First-principles data

Ta4C5 (I4/m), (001) surface, 8.8 Å film by GGA-PBE → specific surface energy 1.46 J m⁻²
MgCuAl2 (Cmcm), (001) surface, 10.7 Å film by DFT-LDA (remark: doubtful: it includes the strain energy of another functional's geometry) → specific surface energy 1.71 J m⁻²
FeAl (Pm-3m), (110) surface, 8.3 Å film by r²SCAN (remark: doubtful: it includes the strain energy of another functional's geometry) → specific surface energy 1.53 J m⁻²
Zn2HgMg2Te5 (11-20) (R3m, #160), slab thickness = 4.5 Å by GGA-PBE → specific surface energy 0.18 J m⁻²
hexagonal BiNa3 (0001) (P6_3/mmc, #194), slab thickness = 9.6 Å by GGA-PBEsol → specific surface energy 0.27 J m⁻²
trigonal K2GeF6 (10-10), slab thickness = 14.6 Å by GGA-PBEsol → specific surface energy 0.21 J m⁻²
B2 AlPt (110), slab thickness = 8.7 Å by SevenNet-l3i5 (machine-learned potential) → specific surface energy 0.86 J m⁻²
CuPt-ordered In2SbAs (R3m), (11-20) surface, 6.7 Å film by WC → specific surface energy 0.50 J m⁻²
NiCoGeSi (110) (Pmm2, #25), slab thickness = 6.7 Å by PET-OMat-S (machine-learned potential) (remark: doubtful) → specific surface energy 0.95 J m⁻²
Al4GaAs4Sb (11-20) (R3m, #160), slab thickness = 6.2 Å by PET-MAD-S 1.6 (machine-learned potential) → specific surface energy 0.77 J m⁻²
MgTe (F-43m), (110) surface, 20.7 Å film by rSCAN (remark: doubtful: it includes the strain energy of another functional's geometry) → specific surface energy 0.37 J m⁻²
Cs2O (001) (Pnnm, #58), slab thickness = 8.4 Å by GGA-PBEsol → specific surface energy 0.23 J m⁻²
Co4Fe (110) (I4/mmm, #139), slab thickness = 3.5 Å by MACE-MPA-0 (machine-learned potential) → specific surface energy 2.38 J m⁻²
SnCa2O4 (010) (Pbam, #55), slab thickness = 14.5 Å by PBE+D3(BJ) (remark: doubtful: it includes the strain energy of another functional's geometry) → specific surface energy 1.66 J m⁻²
FeSi-type RuSi (001) (P2_13, #198), slab thickness = 11.8 Å by r²SCAN → specific surface energy 2.29 J m⁻²
fct PtCo (110), slab thickness = 9.4 Å by MEAM (force field) → specific surface energy 2.38 J m⁻²
Pb2SSe (100) (Pmmn, #59), slab thickness = 6.5 Å by GGA-PBE → specific surface energy 0.53 J m⁻²
cinnabar-type HgSe (P3121), (10-10) surface, 9.8 Å film by PET-MAD-S 1.6 (machine-learned potential) → specific surface energy 0.35 J m⁻²
OsSbS (001) (P2_1/c, #14), slab thickness = 11.6 Å by GGA-PBEsol → specific surface energy 1.41 J m⁻²
GaCuCoAs (010) (Pmn2_1, #31), slab thickness = 17.3 Å by PET-OMat-S (machine-learned potential) → specific surface energy 1.38 J m⁻²
MoNb (010) (Cmmm, #65), slab thickness = 13.8 Å by WC (remark: doubtful: it includes the strain energy of another functional's geometry) → specific surface energy 2.71 J m⁻²
AuZr2 (I4/mmm), (001) surface, 5.7 Å film by DFT-LDA → specific surface energy 2.43 J m⁻²
CuNb (10-10) (P6_3/mmc, #194), slab thickness = 6.9 Å by GGA-PBEsol → specific surface energy 1.16 J m⁻²
Pt2GeSi (P21/m), (010) surface, 5.5 Å film by GGA-PBEsol → specific surface energy 1.52 J m⁻²